Computed values

At the harmonic transition-state theory on RPBE//rev-vdW-DF2 level, the reaction AlHBr2* → AlHBr* + Br* on Al-terminated D023-ZrAl3(110) shows a log10 of the forward rate constant in s⁻¹ (200 °C) of 10.2, a log10 of the forward rate constant in s⁻¹ (300 °C) of 10.6, a log10 of the forward rate constant in s⁻¹ (400 °C) of 10.9, a log10 of the backward rate constant in s⁻¹ (300 °C, per site at unit coverages) of 10.7 and a log10 of the reaction probability per collision from the gas (300 °C) of 0.0.
At the harmonic transition-state theory on optB88-vdW//rev-vdW-DF2 level, the reaction Hf(CH3)(Cp)* → Hf(Cp)* + CH3* on Hf/N-terminated HfN(100) (remark: the same calculation in rev-vdW-DF2 missed its lab check on barriers) shows a log10 of the forward rate constant in s⁻¹ (200 °C) of -0.3, a log10 of the forward rate constant in s⁻¹ (300 °C) of 2.0, a log10 of the forward rate constant in s⁻¹ (400 °C) of 3.6 and a log10 of the backward rate constant in s⁻¹ (300 °C, per site at unit coverages) of 7.5.
According to harmonic transition-state theory on optB88-vdW//rev-vdW-DF2, the reaction Ti(N(CH3)2)4* → Ti(CH3NCH2)(N(CH3)2)3* + H* on Si-terminated C54-TiSi2(111) precovered with 5.5 I per nm² (slab cell with a surface area of 1.82 nm²) (remark: the same calculation in rev-vdW-DF2 missed its lab check on clean surfaces' barriers; the barrier may be too high, as the path starts above the reactants' lowest state; may be too fast, as any rise to the separated fragments isn't counted) has a log10 of the forward rate constant in s⁻¹ (200 °C) of 5.0, a log10 of the forward rate constant in s⁻¹ (300 °C) of 6.3 and a log10 of the forward rate constant in s⁻¹ (400 °C) of 7.1.
At the harmonic transition-state theory on r2SCAN+rVV10//rev-vdW-DF2 level, the reaction Ir(MeCp)(cod)* + O* → Ir(cyclo[CCH2CH2CHCHCH2CH2CH])(MeCp)* + OH* on Ir(211) precovered with 7.7 O per nm² (1.82 nm² cell, cod: 1,5-cyclooctadiene) (remark: the same calculation in rev-vdW-DF2 missed its lab check on clean surfaces' barriers; an adsorbed state may be short-lived; may be too fast, as any rise to the separated fragments isn't counted) shows a log10 of the forward rate constant in s⁻¹ (200 °C, per site at unit coverages) of -1.1, a log10 of the forward rate constant in s⁻¹ (300 °C, per site at unit coverages) of 1.4 and a log10 of the forward rate constant in s⁻¹ (400 °C, per site at unit coverages) of 3.1.
At the harmonic transition-state theory on RPBE//rev-vdW-DF2 level, the reaction Ni(dmap)2* → Ni(CH3N(CH3)CHCH(CH3)O)(dmap)* + H* on Ni/Si-terminated NiSi(111) precovered with 2.6 N(CH3)2 per nm² (1.54 nm² cell, dmap: 1-dimethylamino-2-propoxide) (remark: the layer rearranges into a higher form than its reference, and a lower one may exist; may be too fast, as any rise to the separated fragments isn't counted; the reactant is unbound in this method, so this means little) shows a log10 of the forward rate constant in s⁻¹ (200 °C) of -11.2, a log10 of the forward rate constant in s⁻¹ (300 °C) of -7.0 and a log10 of the forward rate constant in s⁻¹ (400 °C) of -4.0.
At the harmonic transition-state theory on optB88-vdW//rev-vdW-DF2 level, the reaction Al(CH3CH(CH2)CH3)(EtCp)* → Al(CH3CH(CH2)CH3)* + (EtCp)* on Al/Ir-terminated IrAl(110) (remark: the same calculation in rev-vdW-DF2 missed its lab check on barriers; an adsorbate's ring lies on the surface, and has nearly left its metal) shows a log10 of the forward rate constant in s⁻¹ (200 °C) of 11.2, a log10 of the forward rate constant in s⁻¹ (300 °C) of 11.6 and a log10 of the forward rate constant in s⁻¹ (400 °C) of 11.9.
At the harmonic transition-state theory on rev-vdW-DF2 level, the reaction Ru(acac)2* + O* → Ru(acac)* + CH3C(O)2CHC(CH3)O* on Ru(10-11) (acac: acetylacetonate) (remark: this method missed its lab check on barriers; the path may rise further; a much lower path may exist; only an estimate, as no saddle converged) shows a log10 of the forward rate constant in s⁻¹ (200 °C, per site at unit coverages) of -13.1, a log10 of the forward rate constant in s⁻¹ (300 °C, per site at unit coverages) of -8.7 and a log10 of the forward rate constant in s⁻¹ (400 °C, per site at unit coverages) of -5.5.
At the harmonic transition-state theory on RPBE//rev-vdW-DF2 level, the decomposition of Ta(CH3)3Cl2* to Ta(CH3)3Cl* + Cl* over silicon-terminated TaSi2(10-12) with preadsorbed tantalum (17.7 atoms/nm²) (slab cell with a surface area of 1.53 nm²) (remark: the surface itself rearranges; it may split as it lands; the layer has a lower arrangement that the search missed; the barrier may be far too high, as the path may not begin at the reactant's lowest pose; may be too fast, as any rise to the separated fragments isn't counted) shows a log10 of the forward rate constant in s⁻¹ (200 °C) of 4.9, a log10 of the forward rate constant in s⁻¹ (300 °C) of 6.3 and a log10 of the forward rate constant in s⁻¹ (400 °C) of 7.2.
At the harmonic transition-state theory on r2SCAN+rVV10//rev-vdW-DF2 level, the decomposition of Si2Cl6* to SiCl2SiCl3* + Cl* over silicon-terminated NbSi2(10-12) with preadsorbed bromine (5.2 atoms/nm²) (slab cell with a surface area of 1.53 nm²) (remark: the same calculation in rev-vdW-DF2 missed its lab check on clean surfaces' barriers; the surface itself rearranges; DFT didn't follow the whole path; may be too fast, as any rise to the separated fragments isn't counted) shows a log10 of the forward rate constant in s⁻¹ (200 °C) of 0.6, a log10 of the forward rate constant in s⁻¹ (300 °C) of 2.6 and a log10 of the forward rate constant in s⁻¹ (400 °C) of 4.0.
At the harmonic transition-state theory on r2SCAN+rVV10//rev-vdW-DF2 level, the reaction Al(CH3CH(CH2)CH3)3* → Al(CH3CH(CH2)CH3)2* + CH3CH(CH2)CH3* on Al-terminated θ-CuAl2(001) (remark: the same calculation in rev-vdW-DF2 missed its lab check on barriers; no saddle, as the path falls straight to the products) shows a log10 of the forward rate constant in s⁻¹ (200 °C) of 10.0, a log10 of the forward rate constant in s⁻¹ (300 °C) of 10.4, a log10 of the forward rate constant in s⁻¹ (400 °C) of 10.6 and a log10 of the backward rate constant in s⁻¹ (300 °C, per site at unit coverages) of 8.7.
According to harmonic transition-state theory on rev-vdW-DF2, the surface reaction MoBr4_ads → MoBr3_ads + Br_ads on Mo(110) with 14.3 × 10¹⁴ cm⁻² of preadsorbed Zn (slab cell with a surface area of 1.12 nm²) (remark: this method missed its lab check on clean surfaces' barriers; may be too fast, as any rise to the separated fragments isn't counted) has a log10 of the forward rate constant in s⁻¹ (200 °C) of 8.2, a log10 of the forward rate constant in s⁻¹ (300 °C) of 9.1, a log10 of the forward rate constant in s⁻¹ (400 °C) of 9.7 and a log10 of the reaction probability per collision from the gas (300 °C) of 0.0.
At the harmonic transition-state theory on r2SCAN+rVV10//rev-vdW-DF2 level, the reaction Rh(C2H4)2(acac)* → Rh(C2H4)(acac)* + C2H4* on Rh(111) precovered with 10.2 Si per nm² (1.57 nm² cell, acac: acetylacetonate) (remark: the same calculation in rev-vdW-DF2 missed its lab check on clean surfaces' barriers; the surface itself rearranges; a bond is so stretched that an adsorbate may be little more than its pieces; an adsorbed state may be short-lived; no saddle was found on the path; the slab's lower magnetic state isn't used; may be too fast, as any rise to the separated fragments isn't counted; further bonds break past the saddle) shows a log10 of the forward rate constant in s⁻¹ (200 °C) of 8.3, a log10 of the forward rate constant in s⁻¹ (300 °C) of 9.7 and a log10 of the forward rate constant in s⁻¹ (400 °C) of 10.7.
At the harmonic transition-state theory on r2SCAN+rVV10//rev-vdW-DF2 level, the reaction CoCp2* → Co(Cp)* + (Cp)* on Co/Si-terminated CoSi(100) precovered with 14.1 Si per nm² (slab cell with a surface area of 1.56 nm²) (remark: the same calculation in rev-vdW-DF2 missed its lab check on clean surfaces' barriers; the energy of spin polarization is rev-vdW-DF2's; DFT didn't follow the whole path; the slab's lower magnetic state isn't used; may be too fast, as any rise to the separated fragments isn't counted; may be off by tenths of an eV, from the treatment of spin) shows a log10 of the forward rate constant in s⁻¹ (200 °C) of -3.5, a log10 of the forward rate constant in s⁻¹ (300 °C) of -0.6 and a log10 of the forward rate constant in s⁻¹ (400 °C) of 1.4.
At the harmonic transition-state theory on r2SCAN+rVV10//rev-vdW-DF2 level, the decomposition of SiH2I2* to SiHI2* + H* over silicon-terminated Mo3Si(110) with preadsorbed chlorine (8.9 atoms/nm²) (slab cell with a surface area of 1.35 nm²) (remark: the same calculation in rev-vdW-DF2 missed its lab check on clean surfaces' barriers; it may split as it lands; the barrier may be too high, as the path starts above the reactants' lowest state; the surface itself rearranges; the layer rearranges into a higher form than its reference, and a lower one may exist) shows a log10 of the forward rate constant in s⁻¹ (200 °C) of -16.2, a log10 of the forward rate constant in s⁻¹ (300 °C) of -11.3 and a log10 of the forward rate constant in s⁻¹ (400 °C) of -7.9.
According to harmonic transition-state theory on rev-vdW-DF2, the reaction Al(acac)* → Al* + acac* on Al/Ru-terminated RuAl(110) (acac: acetylacetonate) (remark: this method missed its lab check on barriers; a much lower path may exist; DFT didn't follow the whole path) has a log10 of the forward rate constant in s⁻¹ (200 °C) of -0.6, a log10 of the forward rate constant in s⁻¹ (300 °C) of 1.4, a log10 of the forward rate constant in s⁻¹ (400 °C) of 2.9 and a log10 of the backward rate constant in s⁻¹ (300 °C, per site at unit coverages) of 6.9.
According to harmonic transition-state theory on optB88-vdW//rev-vdW-DF2, the SiH3CH3* → CH3* + SiH3* step on Si-terminated tetragonal-phase MoSi2(112) at a C6H6 pre-coverage of 1.8 nm⁻² (slab cell with a surface area of 1.65 nm²) (remark: the same calculation in rev-vdW-DF2 missed its lab check on clean surfaces' barriers) has a log10 of the forward rate constant in s⁻¹ (200 °C) of -7.5, a log10 of the forward rate constant in s⁻¹ (300 °C) of -4.3, a log10 of the forward rate constant in s⁻¹ (400 °C) of -2.1 and a log10 of the reaction probability per collision from the gas (300 °C, if the layer doesn't block it) of -14.8.
According to harmonic transition-state theory on optB88-vdW//rev-vdW-DF2, the reaction acac* + CH3CH2OH* → Hacac* + CH3CH2O* on Cu(111) (Hacac: acetylacetone (enol), acac: acetylacetonate) (remark: the same calculation in rev-vdW-DF2 missed its lab check on barriers; a lower minimum lies just before the saddle) has a log10 of the forward rate constant in s⁻¹ (200 °C, per site at unit coverages) of 11.8, a log10 of the forward rate constant in s⁻¹ (300 °C, per site at unit coverages) of 11.7 and a log10 of the forward rate constant in s⁻¹ (400 °C, per site at unit coverages) of 11.6.
According to harmonic transition-state theory on r2SCAN+rVV10//rev-vdW-DF2, the step H2O* + Cl* → HCl* + OH* on Ni2Al3(10-11) with Al termination (remark: the same calculation in rev-vdW-DF2 missed its lab check on barriers; a lower minimum lies just before the saddle) has a log10 of the forward rate constant in s⁻¹ (200 °C, per site at unit coverages) of 5.0, a log10 of the forward rate constant in s⁻¹ (300 °C, per site at unit coverages) of 6.4 and a log10 of the forward rate constant in s⁻¹ (400 °C, per site at unit coverages) of 7.5.
According to harmonic transition-state theory on optB88-vdW//rev-vdW-DF2, the reaction H2O* → OH* + H* on Si-terminated PtSi(011) (axes b < a < c) precovered with 7.6 O per nm² (1.58 nm² cell) (remark: the same calculation in rev-vdW-DF2 missed its lab check on clean surfaces' barriers; the surface itself rearranges; the layer rearranges into a lower form than its reference; the layer has a lower arrangement that the search missed; counts from the reactant's rearranged layer; may include a further rebuilding of the surface; may be too fast, as any rise to the separated fragments isn't counted) has a log10 of the forward rate constant in s⁻¹ (200 °C) of 7.7, a log10 of the forward rate constant in s⁻¹ (300 °C) of 8.6 and a log10 of the forward rate constant in s⁻¹ (400 °C) of 9.3.
According to harmonic transition-state theory on rev-vdW-DF2, SiCl2I(ads) → SiClI(ads) + Cl(ads) on CoSi2(110) with mixed Co/Si termination (remark: this method missed its lab check on barriers) has a log10 of the forward rate constant in s⁻¹ (200 °C) of 8.8, a log10 of the forward rate constant in s⁻¹ (300 °C) of 9.5, a log10 of the forward rate constant in s⁻¹ (400 °C) of 10.0 and a log10 of the backward rate constant in s⁻¹ (300 °C, per site at unit coverages) of 10.5.
According to harmonic transition-state theory on r2SCAN+rVV10//rev-vdW-DF2, the reaction Ni(CO)4* → Ni(CO)3* + CO* on Ni-terminated δ-Ni2Si(100) (axes b < a < c) precovered with 4.8 I per nm² (slab cell with a surface area of 1.05 nm²) (remark: the same calculation in rev-vdW-DF2 missed its lab check on clean surfaces' barriers; the layer rearranges into a higher form than its reference, and a lower one may exist; it may split as it lands; the saddle has no imaginary mode on a rigid slab; may be too fast, as any rise to the separated fragments isn't counted) has a log10 of the forward rate constant in s⁻¹ (200 °C) of 12.1, a log10 of the forward rate constant in s⁻¹ (300 °C) of 12.2 and a log10 of the forward rate constant in s⁻¹ (400 °C) of 12.2.
According to harmonic transition-state theory on RPBE//rev-vdW-DF2, the reaction Al(dmap)(CH3)2* → Al(dmap)(CH3)* + CH3* on Al/Cu-terminated η2-CuAl(001) (axes b < c < a) (dmap: 1-dimethylamino-2-propoxide) has a log10 of the forward rate constant in s⁻¹ (200 °C) of 9.6, a log10 of the forward rate constant in s⁻¹ (300 °C) of 10.2, a log10 of the forward rate constant in s⁻¹ (400 °C) of 10.7, a log10 of the backward rate constant in s⁻¹ (300 °C, per site at unit coverages) of 4.0 and a log10 of the reaction probability per collision from the gas (300 °C) of -8.0.
According to harmonic transition-state theory on RPBE//rev-vdW-DF2, the reaction CN* → C* + N* on Si-terminated HfSi(210) (axes b < c < a) (remark: the surface itself rearranges) has a log10 of the forward rate constant in s⁻¹ (200 °C) of 3.2, a log10 of the forward rate constant in s⁻¹ (300 °C) of 4.9, a log10 of the forward rate constant in s⁻¹ (400 °C) of 6.2 and a log10 of the backward rate constant in s⁻¹ (300 °C, per site at unit coverages) of 4.4.
At the harmonic transition-state theory on optB88-vdW//rev-vdW-DF2 level, the reaction NiCp(NO)* → Ni(NO)* + (Cp)* on Al/Ni-terminated NiAl(110) precovered with 3.0 (Cp) per nm² (slab cell with a surface area of 1.64 nm²) (remark: the same calculation in rev-vdW-DF2 missed its lab check on clean surfaces' barriers; a lower path may have been missed; only an estimate, as no saddle converged; may be too fast, as any rise to the separated fragments isn't counted) shows a log10 of the forward rate constant in s⁻¹ (200 °C) of -7.6, a log10 of the forward rate constant in s⁻¹ (300 °C) of -3.6, a log10 of the forward rate constant in s⁻¹ (400 °C) of -0.9 and a log10 of the reaction probability per collision from the gas (300 °C, if the layer doesn't block it) of -5.0.
At the harmonic transition-state theory on r2SCAN+rVV10//rev-vdW-DF2 level, the splitting of surface-bound WO2Cl2 into adsorbed WO2Cl and one chlorine adatom on the silicon-terminated (112) face of tetragonal WSi2 precovered with 12.1 oxygen atoms per square nanometer (slab cell with a surface area of 1.24 nm²) (remark: the same calculation in rev-vdW-DF2 missed its lab check on clean surfaces' barriers; the surface itself rearranges; the layer rearranges into a higher form than its reference, and a lower one may exist; an adsorbed state may be short-lived; it may split as it lands; the saddle has no imaginary mode on a rigid slab; may include a further rebuilding of the surface; may be too fast, as any rise to the separated fragments isn't counted) shows a log10 of the forward rate constant in s⁻¹ (200 °C) of -1.4, a log10 of the forward rate constant in s⁻¹ (300 °C) of 1.0 and a log10 of the forward rate constant in s⁻¹ (400 °C) of 2.6.
At the harmonic transition-state theory on r2SCAN+rVV10//rev-vdW-DF2 level, CH2CHCHC* dissociation to CHCHCHC* + H* at the (111) surface of platinum (remark: the same calculation in rev-vdW-DF2 missed its lab check on barriers) shows a log10 of the forward rate constant in s⁻¹ (200 °C) of 4.1, a log10 of the forward rate constant in s⁻¹ (300 °C) of 5.8, a log10 of the forward rate constant in s⁻¹ (400 °C) of 7.0 and a log10 of the backward rate constant in s⁻¹ (300 °C, per site at unit coverages) of 6.1.
According to harmonic transition-state theory on optB88-vdW//rev-vdW-DF2, the Si2H6* → SiH3SiH2* + H* step on Si-terminated NiSi2(111) at a CO precoverage of 7.8 nm⁻² (slab cell with a surface area of 1.15 nm²) (remark: the same calculation in rev-vdW-DF2 missed its lab check on clean surfaces' barriers; the surface itself rearranges; the layer rearranges into a lower form than its reference; the layer has a lower arrangement that the search missed; counts from the reactant's rearranged layer; the top may be too high, as its layer is in a higher form than the reactant's; the layer is metastable; only an estimate, as no saddle converged) has a log10 of the forward rate constant in s⁻¹ (200 °C) of 6.4, a log10 of the forward rate constant in s⁻¹ (300 °C) of 7.3 and a log10 of the forward rate constant in s⁻¹ (400 °C) of 8.0.